DFT results

Calculations on antipolar orthorhombic (Pbca) Hf0.5Zr0.5O2 co-doped with 12.5 cat.% Y and 12.5 cat.% Ta (0 GPa, Hf12Zr12Y4Ta4O64 quasirandom supercell, single configuration) with r²SCAN+rVV10 (remark: not checked against measurements) yield a shortest edge of the pseudocubic cell of 5.030 Å, a middle edge of the pseudocubic cell of 5.086 Å and a longest edge of the pseudocubic cell of 5.245 Å. Calculations on monoclinic Hf0.5Zr0.5O2, space group P21/c, doped with lanthanum (6.25% of cation sites) and containing 1.56% compensating oxygen vacancies (film constrained in plane to the (111) net of the polar phase, biaxially strained by -3%, own lowest-energy orientation, alloy modeled by one Hf15Zr15La2O63 SQS) with DFT (PBEsol) (remark: not checked against measurements) yield a shortest edge of the pseudocubic cell of 5.100 Å, a middle edge of the pseudocubic cell of 5.153 Å and a longest edge of the pseudocubic cell of 5.264 Å. Calculations on Al-doped antipolar orthorhombic Pbca HfO2 with 6.25% Al on the cation sites and 1.56% charge-compensating O vacancies on the O sites (film constrained in plane to the (001) net of the polar phase, biaxially strained by -1%, own lowest-energy orientation, alloy modeled by one Hf30Al2O63 SQS) with r²SCAN+rVV10 (remark: not checked against measurements) yield a shortest edge of the pseudocubic cell of 4.948 Å, a middle edge of the pseudocubic cell of 5.042 Å and a longest edge of the pseudocubic cell of 5.171 Å. Calculations on monoclinic (P21/c) Hf0.5Zr0.5O2 with Sc on 6.25% of the cation sites, compensating vacancies on 1.56% of the O sites and uncompensated vacancies on 3.12% of the O sites (stress-free, one quasi-random Hf15Zr15Sc2O61 cell) with HSE06 hybrid DFT (remark: not checked against measurements) yield a shortest edge of the pseudocubic cell of 5.141 Å, a middle edge of the pseudocubic cell of 5.176 Å and a longest edge of the pseudocubic cell of 5.299 Å. Calculations on Nd-doped antipolar orthorhombic Pbca Hf0.5Zr0.5O2 with 12.5% Nd on the cation sites and 3.12% charge-compensating O vacancies on the O sites (0 GPa, Hf14Zr14Nd4O62 quasirandom supercell, single configuration) with r2SCAN meta-GGA (remark: not checked against measurements) yield a shortest edge of the pseudocubic cell of 5.102 Å, a middle edge of the pseudocubic cell of 5.164 Å and a longest edge of the pseudocubic cell of 5.293 Å. With r2SCAN meta-GGA, we obtain for polar orthorhombic (Pca21) ZrO2 with Ge on 6.25% of the cation sites (film constrained in plane to the (111) net of the polar phase, biaxially strained by -1%, own lowest-energy orientation, alloy modeled by one Zr30Ge2O64 SQS) (remark: not checked against measurements) a shortest edge of the pseudocubic cell of 5.035 Å, a middle edge of the pseudocubic cell of 5.056 Å and a longest edge of the pseudocubic cell of 5.308 Å. Calculations on antipolar orthorhombic (Pbca) Hf0.5Zr0.5O2 co-doped with 6.25 cat.% Gd and 6.25 cat.% Ta (0 GPa, Hf14Zr14Gd2Ta2O64 quasirandom supercell, single configuration) with r2SCAN meta-GGA (remark: not checked against measurements) yield a shortest edge of the pseudocubic cell of 5.043 Å, a middle edge of the pseudocubic cell of 5.097 Å and a longest edge of the pseudocubic cell of 5.257 Å. With DFT (PBEsol), we obtain for the polar Pca2₁ phase of HfO2 with 3.12 cat.% Ca and compensating vacancies on 1.56% of O sites (film constrained in plane to the (001) net of the polar phase, biaxially strained by -1%, own lowest-energy orientation, alloy modeled by one Hf31CaO63 SQS) (remark: not checked against measurements) a shortest edge of the pseudocubic cell of 4.971 Å, a middle edge of the pseudocubic cell of 5.096 Å and a longest edge of the pseudocubic cell of 5.180 Å. With r2SCAN meta-GGA, we obtain for vacancy-compensated N-doped tetragonal Hf0.5Zr0.5O2 (P42/nmc), with N on 9.38% of anion sites and vacancies on 4.69% of O sites (0 GPa, Hf16Zr16O55N6 quasirandom supercell, single configuration) (remark: not checked against measurements) a shortest edge of the pseudocubic cell of 5.083 Å, a middle edge of the pseudocubic cell of 5.091 Å and a longest edge of the pseudocubic cell of 5.153 Å. With r²SCAN+rVV10, we obtain for non-polar orthorhombic (Pbcn) HfO2 with Zr on 75% of the cation sites, with the dopants filling adjacent cation planes in turn, normal to the polar phase's c axis (stress-free, Zr24Hf8O64 cell) a shortest edge of the pseudocubic cell of 4.980 Å, a middle edge of the pseudocubic cell of 5.202 Å and a longest edge of the pseudocubic cell of 5.676 Å. Calculations on Hf0.5Zr0.5O2 with the monoclinic P21/c structure and dual cation substitution by Al (6.25%) and Ta (6.25%) (film constrained in plane to the (001) net of the polar phase, biaxially strained by -2%, own lowest-energy orientation, alloy modeled by one Hf14Zr14Al2Ta2O64 SQS) with DFT-LDA (remark: not checked against measurements) yield a shortest edge of the pseudocubic cell of 4.859 Å, a middle edge of the pseudocubic cell of 5.089 Å and a longest edge of the pseudocubic cell of 5.282 Å. With DFT (PBEsol), we obtain for t-phase (P42/nmc) HfO2 with Zr dopants on 50% of cation sites filling adjacent cation planes in turn, planes normal to b in the polar phase (no external stress, supercell composition Hf16Zr16O64) a shortest edge of the pseudocubic cell of 5.057 Å, a middle edge of the pseudocubic cell of 5.057 Å and a longest edge of the pseudocubic cell of 5.173 Å. Calculations on ZrO2 with the monoclinic P21/c structure and dual cation substitution by Sr (3.12%) and Ta (6.25%) (0 GPa, Zr29Ta2SrO64 quasirandom supercell, single configuration) with DFT (PBEsol) (remark: not checked against measurements) yield a shortest edge of the pseudocubic cell of 5.133 Å, a middle edge of the pseudocubic cell of 5.218 Å and a longest edge of the pseudocubic cell of 5.294 Å. With DFT (PBEsol), we obtain for monoclinic (P21/c) Hf0.75Zr0.25O2 with Sr on 3.12% of the cation sites and compensating vacancies on 1.56% of the O sites (stress-free, one quasi-random Hf23Zr8SrO63 cell) (remark: not checked against measurements) a shortest edge of the pseudocubic cell of 5.119 Å, a middle edge of the pseudocubic cell of 5.196 Å and a longest edge of the pseudocubic cell of 5.293 Å. With r2SCAN meta-GGA, we obtain for monoclinic (P21/c) ZrO2 with Gd on 6.25% of the cation sites and Ta on 6.25% of the cation sites (stress-free, one quasi-random Zr28Gd2Ta2O64 cell) (remark: not checked against measurements) a shortest edge of the pseudocubic cell of 5.164 Å, a middle edge of the pseudocubic cell of 5.237 Å and a longest edge of the pseudocubic cell of 5.340 Å. Calculations on tetragonal P42/nmc ZrO2 co-doped with Gd on 3.12% of cation sites and F on 1.56% of anion sites (0 GPa, Zr31GdO63F quasirandom supercell, single configuration) with HSE06 hybrid DFT (remark: not checked against measurements) yield a shortest edge of the pseudocubic cell of 5.089 Å, a middle edge of the pseudocubic cell of 5.089 Å and a longest edge of the pseudocubic cell of 5.215 Å. Calculations on Ca-doped antipolar orthorhombic Pbca ZrO2 with 3.12% Ca on the cation sites and 1.56% charge-compensating O vacancies on the O sites (film constrained in plane to the (111) net of the polar phase, biaxially strained by +2%, own lowest-energy orientation, alloy modeled by one Zr31CaO63 SQS) with DFT-LDA (remark: not checked against measurements) yield a shortest edge of the pseudocubic cell of 5.047 Å, a middle edge of the pseudocubic cell of 5.085 Å and a longest edge of the pseudocubic cell of 5.260 Å. With r²SCAN+rVV10, we obtain for monoclinic (P21/c) ZrO2 with Lu on 3.12% of the cation sites and Nb on 3.12% of the cation sites (stress-free, one quasi-random Zr30LuNbO64 cell) (remark: not checked against measurements) a shortest edge of the pseudocubic cell of 5.126 Å, a middle edge of the pseudocubic cell of 5.232 Å and a longest edge of the pseudocubic cell of 5.286 Å. With HSE06 hybrid DFT, we obtain for monoclinic Hf0.5Zr0.5O2, space group P21/c, doped with antimony (12.5% of cation sites) and containing 3.12% compensating oxygen vacancies (0 GPa, Hf14Zr14Sb4O62 quasirandom supercell, single configuration) (remark: not checked against measurements) a shortest edge of the pseudocubic cell of 5.173 Å, a middle edge of the pseudocubic cell of 5.188 Å and a longest edge of the pseudocubic cell of 5.394 Å. Calculations on La+Nb co-substituted ZrO2 with the tetragonal P42/nmc structure (cation-site fractions: 12.5% La, 12.5% Nb) (0 GPa, Zr24La4Nb4O64 quasirandom supercell, single configuration) with HSE06 hybrid DFT (remark: not checked against measurements; the tetragonal cell is distorted, and is tetragonal only on average) yield a shortest edge of the pseudocubic cell of 5.156 Å, a middle edge of the pseudocubic cell of 5.166 Å and a longest edge of the pseudocubic cell of 5.250 Å. Calculations on the antipolar Pbca phase of HfO2 with 18.8% Si substitution on the cation sublattice (0 GPa, Hf26Si6O64 quasirandom supercell, single configuration) with DFT (PBEsol) (remark: not checked against measurements) yield a shortest edge of the pseudocubic cell of 4.950 Å, a middle edge of the pseudocubic cell of 5.044 Å and a longest edge of the pseudocubic cell of 5.135 Å. Calculations on tetragonal (P42/nmc) Hf0.5Zr0.5O2 with La on 6.25% of the cation sites, Ga on 6.25% of the cation sites and compensating vacancies on 3.12% of the O sites (stress-free, one quasi-random Hf14Zr14La2Ga2O62 cell) with r2SCAN meta-GGA (remark: not checked against measurements) yield a shortest edge of the pseudocubic cell of 5.106 Å, a middle edge of the pseudocubic cell of 5.141 Å and a longest edge of the pseudocubic cell of 5.187 Å. With DFT (PBEsol), we obtain for tetragonal (P42/nmc) Hf0.5Zr0.5O2 with Gd on 6.25% of the cation sites and compensating vacancies on 1.56% of the O sites (clamped to the polar phase's (111) plane at -3% biaxial strain, in its own lowest orientation, one quasi-random Hf15Zr15Gd2O63 cell) (remark: not checked against measurements; the tetragonal cell is distorted, and is tetragonal only on average) a shortest edge of the pseudocubic cell of 5.107 Å, a middle edge of the pseudocubic cell of 5.117 Å and a longest edge of the pseudocubic cell of 5.213 Å. Calculations on the polar Pca2₁ phase of ZrO2 with 6.25 cat.% Gd and compensating vacancies on 1.56% of O sites (film constrained in plane to the (111) net of the polar phase, biaxially strained by +2%, own lowest-energy orientation, alloy modeled by one Zr30Gd2O63 SQS) with DFT-LDA (remark: not checked against measurements) yield a shortest edge of the pseudocubic cell of 5.084 Å, a middle edge of the pseudocubic cell of 5.109 Å and a longest edge of the pseudocubic cell of 5.247 Å. With r²SCAN+rVV10, we obtain for Mg-doped antipolar orthorhombic Pbca Hf0.5Zr0.5O2 with 3.12% Mg on the cation sites and 1.56% charge-compensating O vacancies on the O sites (film constrained in plane to the (001) net of the polar phase, biaxially strained by 0%, own lowest-energy orientation, alloy modeled by one Zr16Hf15MgO63 SQS) (remark: not checked against measurements) a shortest edge of the pseudocubic cell of 5.038 Å, a middle edge of the pseudocubic cell of 5.066 Å and a longest edge of the pseudocubic cell of 5.241 Å. Calculations on antipolar o-HfO2 (Pbca) containing 6.25% Al and 6.25% Y on a cation basis plus compensating V_O on 3.12% of the O sublattice (0 GPa, Hf28Al2Y2O62 quasirandom supercell, single configuration) with DFT-LDA (remark: not checked against measurements) yield a shortest edge of the pseudocubic cell of 4.971 Å, a middle edge of the pseudocubic cell of 5.006 Å and a longest edge of the pseudocubic cell of 5.147 Å. With r²SCAN+rVV10, we obtain for Ce-doped tetragonal HfO2 (P42/nmc) with 6.25% of the cation sites substituted (film constrained in plane to the (001) net of the polar phase, biaxially strained by 0%, own lowest-energy orientation, alloy modeled by one Hf30Ce2O64 SQS) (remark: not checked against measurements) a shortest edge of the pseudocubic cell of 5.046 Å, a middle edge of the pseudocubic cell of 5.071 Å and a longest edge of the pseudocubic cell of 5.252 Å. With r²SCAN+rVV10, we obtain for monoclinic Hf0.5Zr0.5O2, space group P21/c, doped with samarium (6.25% of cation sites) and containing 1.56% compensating oxygen vacancies (0 GPa, Hf15Zr15Sm2O63 quasirandom supercell, single configuration) (remark: not checked against measurements) a shortest edge of the pseudocubic cell of 5.159 Å, a middle edge of the pseudocubic cell of 5.214 Å and a longest edge of the pseudocubic cell of 5.321 Å. With DFT (PBEsol), we obtain for the antipolar Pbca phase of Hf0.5Zr0.5O2 with 6.25% Ge substitution on the cation sublattice (film constrained in plane to the (001) net of the polar phase, biaxially strained by +3%, own lowest-energy orientation, alloy modeled by one Hf15Zr15Ge2O64 SQS) (remark: not checked against measurements) a shortest edge of the pseudocubic cell of 4.869 Å, a middle edge of the pseudocubic cell of 5.165 Å and a longest edge of the pseudocubic cell of 5.425 Å. Calculations on monoclinic P21/c Hf0.5Zr0.5O2 doped with 6.25% Si on the cation sites (film constrained in plane to the (001) net of the polar phase, biaxially strained by -2%, own lowest-energy orientation, alloy modeled by one Hf15Zr15Si2O64 SQS) with r2SCAN meta-GGA (remark: not checked against measurements; the monoclinic phase is strongly distorted) yield a shortest edge of the pseudocubic cell of 4.934 Å, a middle edge of the pseudocubic cell of 5.213 Å and a longest edge of the pseudocubic cell of 5.426 Å. With r²SCAN+rVV10, we obtain for antipolar orthorhombic (Pbca) ZrO2 co-doped with 12.5 cat.% Sc and 12.5 cat.% Nb (0 GPa, Zr24Sc4Nb4O64 quasirandom supercell, single configuration) (remark: not checked against measurements) a shortest edge of the pseudocubic cell of 4.998 Å, a middle edge of the pseudocubic cell of 5.059 Å and a longest edge of the pseudocubic cell of 5.229 Å. Calculations on o-HfO2 (Pbcn) (in-plane cell vectors of the polar phase's (001) plane scaled by -2% biaxial strain, own orientation of lowest energy) with r²SCAN+rVV10 (remark: not checked against measurements) yield a shortest edge of the pseudocubic cell of 4.918 Å, a middle edge of the pseudocubic cell of 5.126 Å and a longest edge of the pseudocubic cell of 5.727 Å.